Ga_Hf defect near the interface between amorphous HfO2 and the amorphous InGaZn4O7 beneath it (layer: amorphous HfO2, distance from interface 2: 0.4 Å, bonded atoms: 7 O) was studied in DFT (r2SCAN) (remark: one site in one model; a metastable level in HSE06; the same calculation in HSE06 missed its lab check), where its trap energy E_T − E_V for the 0/-1 transition, with respect to the a-InGaZn4O7 valence band equals 0.38 eV.